First-principles data

HSE06 on r2SCAN geometries predicts that an In atom (bonded to 5 O; 3.54 Å from the defect) at interstitial H (charge -1; as H on metal; nearest metals Ga at 1.5 Å, In at 3.0 Å, Ga at 3.2 Å, Ga at 3.4 Å and Ga at 3.5 Å) in amorphous InGaZnO4 of low density (4.75 g/cm³) (remark: such values missed their lab check, which had only other elements; a learned potential made the glass; usually not the lowest form at this charge) has a ¹¹⁵In nuclear quadrupole coupling constant (C_Q) of 128 MHz. r2SCAN+rVV10 predicts that one CO2 molecule in amorphous SiO2 structure of typical density obtained via bond-switching moves (static, min.-energy site, 1 cell, d(center–nearest atom) = 3.04 Å in pristine glass, min. contact d(C···O) = 3.04 Å) (remark: the glass is a bond-switching model) has a 7th highest harmonic frequency of the guest (host atoms fixed) of 60 cm^-1, a 8th highest harmonic frequency of the guest (host atoms fixed) of 40 cm^-1 and a 9th highest harmonic frequency of the guest (host atoms fixed) of 30 cm^-1.